1. diamond cubic Si (space group Fd-3m), Co_Si, charge -1, spin 1, about Cs symmetry: HSE06 sum of Co atomic spin populations 2.05 electrons, sum of Si atomic spin populations -0.05 electrons
2. monoclinic HfO2 (space group P21/c), interstitial Co, charge +3, spin 1, about Ci symmetry: r2SCAN on HSE06 geometries sum of Co atomic spin populations 1.76 electrons, sum of Hf atomic spin populations 0.00 electrons, sum of O atomic spin populations 0.24 electrons